DFT results

compound & system & method & remark & ¹⁷O quadrupolar coupling constant C_Q [MHz] \\
\hline
amorphous InGaZnO4 of low density (5.53 g/cm³) & O atom (bonded to 2 In and 1 Zn; 2.79 Å from the defect) at interstitial H (charge -1; as H on metal; nearest metals Zn at 1.6 Å, Zn at 1.7 Å, Zn at 2.9 Å, Zn at 3.1 Å and In at 3.3 Å) & HSE06 on r2SCAN geometries & such values missed their lab check; a learned potential made the glass; usually not the lowest form at this charge & 5.52 \\